Calculated properties

EuCa$_{2}$Sn$_{4}$ (Immm, orthorhombic) by BEEF-vdW -> net spin moment 1.02 μB per atom